DFT results

When AuIn (phase not stated) is measured, the formation enthalpy is -10.8 kcal/mol (298.15 K). AuIn (P21/m, #11) was studied in optPBE-vdW, where its ΔE_f equals -0.2 eV atom⁻¹. Within r²SCAN, PdSn3P4 (Fmm2, #42) is found to have a cell volume per atom of 24 Å3/atom. Within PET-OMat-S (machine-learned potential), CaRhCoP2 (I-4m2, #119) (-0.75% equibiaxial strain in (100)) is found to have a ΔE vs. the undeformed cell of 1.215 meV per atom and an average in-plane stress (tensile positive) of -1.768 GPa. Ti5Se4 (I4/m, #87) (external pressure of 5 GPa) was studied in r²SCAN, where its unit cell dimension a equals 9.523 Å, its c-axis lattice parameter equals 3.438 Å, its density equals 5.914 g/cc, its mean nearest-neighbour distance equals 2.567 Å, its d_min(Se–first shell) equals 2.554 Å and its longest center-to-vertex distance in the Se coordination polyhedron equals 2.674 Å. Within CAM-B3LYP, KHgNO3Cl2 (P63/mmc, #194) is found to have a calculated min. direct gap of 8.374 eV. CoNi3 (P-6m2, #187) (+0.5% equibiaxial strain in (0001)) was studied in LDA (remark: doubtful: the average over energy may be far from the value at the Fermi level itself, and can even change the other way), where its density of electronic states g(E) within roughly 0.2 eV on either side of the Fermi level equals 1.374 states/eV per atom. Within HSE, Si2H4O2SSe (Pc, #7) (at the lattice parameters of Ge2H4O2SSe) is found to have a calculated min. direct gap of 4.474 eV. Within HSE, Ir4HgTl3 (P4/mmm, #123) is found to have a calculated E_gap of 0.0 eV.